| Formula | System | Method | Remark | Filled Kohn-Sham level of H relative to the conduction band minimum (charge -1) [eV] |
|---|---|---|---|---|
| interstitial H in amorphous InGaZnO4 (cooled at 3 K/ps) | mean over sites | DD-PBE0 | a learned potential made the glass; leaves out levels buried in the valence band, so may be too shallow | -2.85 |
| interstitial H in amorphous In-Ga-Zn oxide (In:Ga:Zn = 1:2:1) | mean over sites | HISS | a learned potential made the glass; leaves out levels buried in the valence band, so may be too shallow | -3.14 |